Simulation summary

Calculations on a (100)-oriented surface of HInO2 [Pmn21] (10.0 Å thick) with GGA-PBE yield a geometric slab thickness excluding atomic radii of 8.732 angstrom and a minimum distance between any two atoms of 1.020 angstrom.
Calculations on a (10-11)-oriented surface of trigonal tellurium [P3121] (14.8 Å thick) with GGA-PBEsol yield a geometric slab thickness excluding atomic radii of 15.30 angstrom.
With GGA-PBEsol, we obtain for the (100) surface of HfO2 [P42/nmc] (8.9 Å film) a geometric slab thickness excluding atomic radii of 7.280 angstrom.
Calculations on a (11-20)-oriented surface of ScH2Cl [P6/mmm] (3.6 Å thick) with GGA-PBE yield a geometric slab thickness excluding atomic radii of 2.300 angstrom and a minimum distance between any two atoms of 1.932 angstrom.
With GGA-PBEsol, we obtain for the (010) surface of AlH3 [Pnnm] (7.3 Å film) a geometric slab thickness excluding atomic radii of 7.114 angstrom and a minimum distance between any two atoms of 1.593 angstrom.
Calculations on the (101) surface of BaCr2As2 [I4/mmm] (11.5 Å film) with GGA-PBEsol (remark: not the ground state; doubtful) yield a geometric slab thickness excluding atomic radii of 10.26 angstrom.
Calculations on a (11-20)-oriented surface of copper thiogallate [P3m1] (3.7 Å thick) with GGA-PBEsol yield a geometric slab thickness excluding atomic radii of 2.564 angstrom.
Calculations on a (010)-oriented surface of ordered Na0.5Li0.5H2N [Fdd2] (8.4 Å thick) with GGA-PBEsol yield a geometric slab thickness excluding atomic radii of 8.613 angstrom and a minimum distance between any two atoms of 1.031 angstrom.